DFT results

Ti4In3 (P63/m) was studied in DFT (LDA), where its near-Fermi-level density of states (DOS, window half-width ≈ 0.4 eV) equals 1.092 states/eV per atom.
Aluminum-site germanium (site 2 of 3) in tetragonal Ru7CuAl6 (P4/mmm, no. 123) (8.33% Ge doping) was studied in DFT (r2SCAN), where its a-axis lattice constant equals 2.977 Å, its c-axis lattice parameter equals 20.82 Å, its avg. dopant–NN distance (8 neighbors) equals 2.565 Å and its relative variation of the volume per atom equals -0.019 %.
Within revTPSS, BiInO3 (Pnma) (remark: doubtful: it includes the strain energy of another functional's geometry) is found to have a formation energy from the elements of -1.40 eV per atom.
Within DFT (r2SCAN), trigonal SrCa2O3(10-10) surface (P-3m1, no. 164) (9.0-Å-thick slab) is found to have an ionisation energy of 2.93 eV.
Germanium-site antimony in cristobalite-type GeO2 (P41212, no. 92) (1 out of 8) was studied in r²SCAN+rVV10, where its total spin magnetic moment of the cell equals 1 Bohr magnetons and its max. atomic spin moment ms equals 0.224 Bohr magnetons.
Within DFT-PBEsol, neutral interstitial xenon in monoclinic Ba2LaCu5S6 (C2/m, no. 12) (42-atom simulation cell) is found to have a largest host-atom relaxation distance of 3.442 Å.
The (100) surface of SrCa2Pd2 (P4/mbm) (11.8 Å film) was studied in WC (remark: doubtful), where its near-Fermi-level density of states (DOS, window half-width ≈ 0.2 eV) equals 0.367 states/eV per atom.
Within DFT-PBEsol, trigonal K2CuIrH6 (P-3m1, no. 164) (remark: doubtful) is found to have a harmonic average of the effective mass of holes over crystal directions of 1.783 m0.
A neutral silver vacancy (6-fold site) in cubic Ca6Ag16N (Im-3m, no. 229) (46-atom simulation cell) was studied in DFT-PBEsol, where its near-Fermi-level density of states (DOS, window half-width ≈ 0.4 eV) equals 0.371 states/eV per atom.
Neutral interstitial hydrogen in rhombohedral In6ReO12 (R-3, no. 148) (38-atom simulation cell) was studied in hybrid DFT (HSE06) (remark: doubtful), where its theoretical max. energy gap near EF equals 1.588 eV.
Within r²SCAN+D4+SOC, monoclinic BaLaAgS3(010) surface (P21/m, no. 11) (4.2-Å-thick slab) (remark: doubtful: it includes the strain energy of another functional's geometry) is found to have a surface energy per unit area of 0.59 J/m^2.
Zr2MoSi2 (P4/mbm) was studied in HISS, where its near-Fermi-level density of states (DOS, window half-width ≈ 0.4 eV) equals 0.259 states/eV per atom.